DFT results

Co3Pd (space group #187) was studied in EAM (force field), where its mean atomic volume equals 12 Å^3/atom.
Within PET-OMAD-S (machine-learned potential), In4NAs3 (space group Pmm2) is found to have a mean atomic volume of 24 Å^3/atom.
Within HSE06, TaRuW2Mo2 (space group #139) is found to have a computed electronic band gap of 0.0 eV.
Al5PAs3Sb (space group #44) was studied in GFN1-xTB (tight binding), where its frequency of the lowest Γ-point optical mode (negative values denote imaginary frequencies) equals -27.06 cm-1.
Within r2SCAN, Pt5Pd2Zn (space group I4/mmm) is found to have an average DOS within approximately ±0.2 eV of the Fermi level of 0.932 states/eV per atom.
Within r2SCAN, CsRb3P2Br10 (space group Pmm2) (on the lattice of CsRb3P2Cl10) is found to have a G_VRH of 11.63 GPa, a Young's modulus (Voigt–Reuss–Hill average) of 30.42 GPa, a Hill-averaged Poisson ratio of 0.308, a longitudinal sound speed in the polycrystalline material of 3.184 km/s and a transverse sound velocity v_t of the polycrystalline aggregate of 1.677 km/s.
Within r2SCAN, NaLi2AcP2 (space group #164) (uniaxially strained by +0.8% along [0001]) is found to have a median of the energy distribution of optical transitions of 4.341 eV.
Within LAK, CoIn4Cu5 (space group #156) is found to have an average DOS within approximately ±0.2 eV of the Fermi level of 0.386 states/eV per atom and a largest atomic spin magnetic moment of 1.884 μB.
Within DD-RSH-CAM, NaMnAsO4 (space group #82) (parallel magnetic moments) is found to have a magnetization M of 0.7 μ_B/atom.
Within MACE-MPA-0 (machine-learned potential), YV2Co2 (space group #139) (remark: doubtful: it relaxed to a cell whose proportions differ from the given one's by over 8%) is found to have a mean atomic volume of 16 Å^3/atom.
hcp Ar (space group P63/mmc) was studied in rVV10, where its CBM effective mass equals 0.54 m_e. Measurements on Ar (solid, Fm-3m) find an electron mass of 0.45 m_e (from Wannier series of CH3I impurity, impurity exciton spectra).
Within HSE06, MgHf3Pt2 (space group #123) is found to have a computed electronic band gap of 0.0 eV.